Simulation summary

According to HSE06, rhombohedral TaNaO₃ (space group R3c) has a calculated electronic band gap of 4.15 eV. Experiment gives TaNaO3 (perovskite) a band gap of 4.0 eV (undoped photocatalyst). According to EAM (force field), hexagonal Co₆MoTi (space group P6̄m2) (remark: without LO-TO splitting) has a top zone-centre optical mode of 320 cm-1. At the PBE level, a sheet of MoS2 (-0.5% biaxial strain in its plane) shows a calculated electronic band gap of 0.00 eV. At the MACE-MPA-0 (machine-learned potential) level, monoclinic SnCd₂Li₄GeS₈ (space group Pm) shows a volume of 22.7 A^3/atom. At the PBE level, rhombohedral Sc₅N₄P (space group R3̄m) (+3% (112̄0) biaxial strain) shows a volume of 13.2 A^3/atom. According to LDA, orthorhombic BiAuH₄ (space group Cmmm) (pressure: 6 GPa) has a calculated electronic band gap of 0.00 eV. According to SevenNet-l3i5 (machine-learned potential), GaAlP2 (space group P3m1) (-1.2% biaxial strain in the (11-20) plane) has a volume of 20.5 A^3/atom. At the r2SCAN level, a sheet of NbSe2 (remark: without LO-TO splitting) shows a top zone-centre optical mode of 293 cm-1. According to PBEsol, Sn (space group P63/mmc) has a near-Fermi-level density of states (DOS, window half-width ≈ 0.2 eV) of 0.062 states/eV per atom. According to PBE+U, monoclinic Ni₃Ti₅Li₄O₁₆ (space group Cm) has a largest single-site spin moment (m_max) of 1.750 μ_B. At the LDA level, 1T-SnSe₂ (-1.5% uniaxial strain parallel to [11̄00]) shows an energy relative to the unstrained structure of 1.680 meV/atom and a uniaxial stress (+ tensile, − compressive) of -1.420 GPa. At the PBEsol level, trigonal Ta₂TiC₂Si (space group P3̄m1) shows a density of 10.25 g/cm³, an average distance from each atom to its closest neighbor of 2.248 Å, a cell parameter a of 3.072 Å, a c-axis lattice parameter of 9.157 Å and an avg. NN distance at the Ti site (6 neighbors) of 2.176 Å. At the PBEsol level, rhombohedral InScO₃ (space group R32) (-3% (0001) biaxial strain) shows a volume of 11.9 A^3/atom. At the vdW-DF-cx level, β-SiC shows an E_f of -0.25 eV per atom. Experiment gives it a formation enthalpy of -65 kJ/mol (β, cubic, 298 K). According to LDA (VWN), rutile-type RuO₂ has a near-Fermi-level density of states (DOS, window half-width ≈ 0.2 eV) of 0.600 states/eV per atom. According to PBEsol, HfZrO4 (space group P-4m2) (at 4 GPa) has a change in cell volume of -1.930 %. At the HSE03 level, InGa3AlP5 (space group R3m) (+2.25% biaxial strain in the (0001) plane) shows a calculated min. direct gap of 1.653 eV. According to PBE, trigonal GaInPAs (space group P3m1) (ε = -3% along [0001], all other strain components zero) has an energy relative to the unstrained structure of 9.814 meV/atom and a uniaxial stress (+ tensile, − compressive) of -4.187 GPa. According to PET-OMAD-S (machine-learned potential), rhombohedral K₄PBr (space group R3̄m) has an elastic stiffness coefficient c44 of 6.80 GPa. According to HSE06, orthorhombic ZnTe₂O₅ (space group Pbcn) has a calculated electronic band gap of 3.32 eV. At the PBEsol level, tetragonal NbHfS₄ (space group I4̄m2) (pressure: 5 GPa) shows a cell parameter a of 4.861 Å, a c-axis lattice parameter of 9.509 Å, a density of 5.907 g/cm³, an average distance from each atom to its closest neighbor of 2.433 Å and an avg. NN distance at the Nb site (6 neighbors) of 2.444 Å. According to rev-vdW-DF2, trigonal W₂Se₃Te (space group P3m1) (P3m1-ordered, unlike-pair fraction 6%) has a cell parameter a of 3.359 Å, a c-axis lattice parameter of 13.35 Å, a density of 9.323 g/cm³ and an average distance from each atom to its closest neighbor of 2.581 Å. According to GFN1-xTB (tight binding), trigonal Ti₂C (space group R3̄m) (-1% (101̄0) biaxial strain) has an energy relative to the unstrained structure of 2.573 meV/atom and an average in-plane stress (tensile positive) of -3.665 GPa. According to EAM (force field), W6Mo (space group Fmmm) has a K0 of 305 GPa. According to r2SCAN, orthorhombic Sn₂Au₃Pd₃ (space group Pmm2) (pressure: 8 GPa) has a maximum distance from Au to its first-shell neighbors of 2.975 Å and a change in cell volume of -4.824 %. According to RPBE, marcasite-type RuAs₂ (space group Pnnm) (+1.5% uniaxial strain parallel to [010]) (remark: without LO-TO splitting) has a top zone-centre optical mode of 280 cm-1. According to CHGNet 0.3.0 (machine-learned potential), Ni3Si (space group Pm-3m) (on the lattice of Ni3Ge) has a speed of sound (longitudinal, polycrystalline) of 4.906 km s⁻¹, a shear sound speed (polycrystalline) of 1.737 km s⁻¹ and a θD from the mean sound velocity of 261.4 K. At the PBE+D3(BJ) level, CdI2-type PtSe₂ (-3% (0001) biaxial strain) (remark: without LO-TO splitting) shows a top zone-centre optical mode of 222 cm-1. At the revPBE level, BaMnSe2 (space group R-3m) (at 6 GPa) shows a net magnetization of 1.25 μB/atom. At the PBE level, corundum-type In2O3 (space group R-3c) shows an energy difference ΔE with respect to the Pnma phase of -196.8 meV/atom. At the PBE level, Ca3Fe6NiB2 (space group R-3m) shows a cell parameter a of 5.205 Å and a c-axis lattice parameter of 21.70 Å. According to PBE, LiAgGa2S4 (space group I-42m) (+1.2% biaxial strain in the (001) plane) has a calculated min. direct gap of 1.470 eV.